Simulation summary

With r²SCAN+rVV10//rev-vdW-DF2, we obtain for solid FeMn(acac)3(hfac)2 (molecular crystal, space group P-1, 2 formula units per primitive cell, an ordered model of a disordered crystal) (remark: the same calculation in rev-vdW-DF2 missed its lab check on differences between like compounds) a sublimation energy excluding zero-point and thermal contributions of 191.1 kJ mol⁻¹ and a molar enthalpy of sublimation at T = 298 K, taken as the electronic sublimation energy minus 2RT of 186.1 kJ mol⁻¹.